BEEF-vdW predicts that tetragonal Cu2PdZn4 (I4/mmm) has a formation energy from the elements of -0.15 eV per atom.
LDA gives monoclinic C2Mo2NbTi (Pm) (remark: doubtful: it includes the strain energy of another functional's geometry) a formation energy from the elements of -0.44 eV per atom.